PBEsol on HSE06 geometries gives the C_{O}–Ge_{Si} complex in alpha-quartz SiO₂ (P3₂21) (charge -1, spin 1/2, about C1 symmetry, nucleus: O with 1 Si at 1.59 Å and 1 Ge at 1.78 Å, 3.01 Å from the atom with the most spin) an a_iso(¹⁷O) of -15.1 MHz, a ¹⁷O anisotropic hfi parameter (A∥ − a)/2 of -3.61 MHz, an electric quadrupole interaction constant eQV_zz/h of O-17 of -5.50 MHz and an integrated spin magnetization in the atom's Voronoi volume of 0.024 electrons.
PBEsol on HSE06 geometries predicts that the point defect Feᵢ in monoclinic HfO₂ (charge 0, spin 1, about C1 symmetry, nucleus: O with 4 Hf at 2.16 to 2.32 Å and 1 Fe at 2.41 Å, 2.41 Å from the atom with the most spin) has an a_iso(¹⁷O) of -18.9 MHz, a ¹⁷O anisotropic hfi parameter (A∥ − a)/2 of -4.08 MHz and an integrated spin magnetization in the atom's Voronoi volume of 0.049 electrons.
r2SCAN on HSE06 geometries gives a vacancy of Al in alpha-Al2O3 (R-3c) (charge +2, spin 3/2, about C1 symmetry, nucleus: O with 1 O at 1.48 Å and 2 Al at 2.07 to 2.08 Å, 2.71 Å from the atom with the most spin) (remark: a lower, rearranged state exists; the state is in doubt; in a test radical the isotropic part was over 25% off the all-electron value) an a_iso(¹⁷O) of -7.81 MHz and a ¹⁷O anisotropic hfi parameter (A∥ − a)/2 of -3.76 MHz.